Computed values

- MoFe2GaN [P4/mmm]: DFT-r2SCAN net spin moment 0.8 μB/atom
- TiCoGe [P-62m, hexagonal], uniaxially strained by -3.6% along [11-20]: DFT-PBEsol net spin moment 0.0 μB/atom